Formula, Space group, Case, Functional, Remark, Result
(010)-oriented Hg3CdMgTe5 surface, No. 44, 6.9 Å film, PET-OMAD-S (machine-learned potential), -, surface energy per unit area 0.23 J m-2
AlPtW6, No. 200, -, r2SCAN, -, electronic density of states near the Fermi level (within about 0.4 eV) 0.465 states/eV per atom
Se, -, "(001) film, about 11 Å thick, with S for the outermost Se", HSE12s, -, work function Φ 4.91 eV
LiPdH, P4/mmm, -, r2SCAN, -, formation enthalpy -0.40 eV atom⁻¹
In2SiO5, No. 2, "neutral Si self-interstitial (Si_i), 32-atom cell", GW (G0W0@r2SCAN), -, calculated widest band gap in the vicinity of the Fermi level 2.377 eV; calculated energy gap between occupied and unoccupied states 2.377 eV
Fe4Mn3, No. 107, -, SevenNet-l3i5 (machine-learned potential), -, C44 143.3 GPa; ν_VRH 0.374; v_L (polycrystal) 7.330 km s⁻¹; aggregate shear-wave velocity V_S 3.292 km s⁻¹; Debye temperature (elastic) 493.0 K
NbHfN2, No. 187, "substitutional B impurity at the N site (BN) (next to 3 Hf and 3 Nb), 1 in 24", optB88-vdW, -, electronic density of states near the Fermi level (within about 0.4 eV) 0.294 states/eV per atom
Pb2Ag5O6, No. 162, -, LDA, -, electronic density of states near the Fermi level (within about 0.4 eV) 0.112 states/eV per atom
Cu3MnN, No. 221, -, SCAN, -, electronic density of states near the Fermi level (within about 0.4 eV) 0.568 states/eV per atom; spin polarisation near the Fermi level -34.56 %; max. atomic spin moment m_s 4.141 Bohr magnetons
Sc4AsSb2Bi, P2/m, "neutral Bi-on-As antisite, 32-atom cell", r2SCAN, -, electronic density of states near the Fermi level (within about 0.4 eV) 0.171 states/eV per atom
MoTi2Ge2, No. 127, -, r2SCAN, -, atomic volume 15.6 Å3/atom
RbAuSeS2, C2/c, -, PBEsol, -, Voigt–Reuss–Hill shear modulus 7.59 GPa; Hill-averaged Young's modulus 19.55 GPa; ν_VRH 0.289; v_L (polycrystal) 2.205 km s⁻¹; aggregate shear-wave velocity V_S 1.202 km s⁻¹
Ni2Ir8V, No. 12, -, r2SCAN, -, shortest nearest-neighbor distance 2.622 Å
ZnCd5MgTe7, No. 160, "neutral vacant Te site (VTe) (site 6 of 7), 42-atom cell", HSE06, -, average outward displacement of the defect's nearest neighbors -0.397 Å; maximum host-atom displacement 0.810 Å
Y3AsS2, No. 164, -, PET-OMAD-S (machine-learned potential), -, Voigt–Reuss–Hill shear modulus 45.34 GPa; Hill-averaged Young's modulus 116.4 GPa; C11 149.4 GPa; C12 48.46 GPa; C13 71.80 GPa; C33 122.7 GPa
IrPTe, No. 31, -, SOGGA, doubtful, static k value 23.4
ScZrCu10, Pmmm, -, optPBE-vdW, -, electronic density of states near the Fermi level (within about 0.4 eV) 0.658 states/eV per atom
YPo, No. 225, -, PET-MAD-S 1.6 (machine-learned potential), -, formation enthalpy -1.08 eV atom⁻¹
Ca5LaN4, C2/m, "(100) surface, 7.6 Å film", r2SCAN, -, average nearest-neighbour interatomic distance 2.429 Å; film thickness (nucleus to nucleus) 4.976 Å; shortest nearest-neighbor distance 2.376 Å
SnY2N, No. 194, "substitutional O impurity at the N site (ON), 1 in 8", r2SCAN+D3(BJ)-ATM, -, substitution energy E_sub -2.17 eV
TaTi2Si3, P2/m, -, PET-OMAD-S (machine-learned potential), without LO-TO splitting, ω_max(Γ) 384 cm-1
V6WGe, Pm-3, "neutral Ge vacancy, 32-atom cell", HSE06, -, electronic density of states near the Fermi level (within about 0.4 eV) 0.711 states/eV per atom
Y3Pd2, R-3, "Sc substituting for Y (10-fold site), 1 in 18", PBEsol, -, substitution energy E_sub 0.05 eV
Li6AsSb, P-6m2, "(11-20) surface, 6.7 Å film", mBEEF, -, electron affinity (EA) 3.05 eV